First-principles data

MgO, substitutional scandium impurity at the magnesium site neighboring a substitutional boron impurity at the magnesium site (Sc_Mg–B_Mg), charge -1, spin 1/2, about Cs symmetry, nucleus: Mg with 6 O at 2.01 to 2.40 Å and 1 B at 2.33 Å, 2.33 Å from the atom with the most spin, mean of 2 alike | r²SCAN on HSE06 geometries | quadrupole coupling eQVzz/h of ²⁵Mg: -2.72 MHz | net spin on the atom (in its Voronoi cell): 0.020 electrons